rev-vdW-DF2 gives the cyclo-C(CH2CO)CHCHCHCH adsorption structure on Ir(100) a q_Bader(ads) of -0.43 e, a Δφ on adsorption at 1.19 nm² per adsorbate of -1.05 eV and a highest adsorbate normal-mode frequency (harmonic approximation) of 3093 1/cm.

DFT (PBEsol) gives the band of the C-H stretch of CH bonded to two C and Mg (5 modes per cell) at the reacting site after the step O-SiMe3* + MgCp2 → O-Mg(C5H5)* + Si(C5H5)Me3 (earlier: SiMe3(NMe2) binds at O-H and loses NMe2 as HNMe2) on α-cristobalite SiO2(101) surface with 4.9 single silanol groups per nm² (1.6 nm² cell) (remark: the product may have lower forms) an average length of the bonds undergoing the stretching vibration of 1.092 Å.